Simulation summary

compound & space group & functional & density of states within about 0.2 eV of the Fermi energy [states/eV per atom] & Fermi-surface average of vF [10⁵ m/s] & isotropic shear modulus μ (Hill approximation) [GPa] & polycrystalline Young's modulus (Hill) [GPa] & C11 [GPa] & C12 [GPa] \\
\hline
IrNi & #141 & r²SCAN & 1.052 & 3.577 & 144.2 & 373.9 & 423.1 & 254.6 \\